First-principles data

SnHfO3 (R3m), -4.5% biaxial strain in the (0001) plane, other dimensions held by GGA-PBEsol -> calculated Eg^dir 2.424 eV
BaSbO2Cl (Cmcm) by MACE-MPA-0 (machine-learned potential) -> ΔHf -2.2 eV atom⁻¹
B5NAs4 (Imm2) by GGA-PBEsol -> calculated Eg^dir 0.368 eV
TiCu3 (Pmmn) by EAM (force field) -> volume 13 Å^3/atom
ordered Hf0.5Ti0.5S0.25Se1.75 (P3m1), (0001) in-plane biaxial strain of +1% by HSE06+D3(BJ) -> volume 22 Å^3/atom
Ti4O (Pm-3m), with the lattice vectors of Zr4O by MACE-MPA-0 (machine-learned potential) -> lowest zone-center optical phonon frequency (negative if imaginary) -161.0 cm^-1
ordered Cd0.25Hg0.75Te (I-42m), shear strain of +4.5% between the [001] and [110] directions by PET-OMat-S (machine-learned potential) (remark: without LO-TO splitting) -> ω_max(Γ) 136 cm^-1
hexagonal-diamond Ge (P63/mmc), (11-20) in-plane biaxial strain of +2.4% by GFN1-xTB (tight binding) -> E_strain 11.21 meV per atom, average in-plane stress (σxx + σyy)/2 (tensile > 0) 2.984 GPa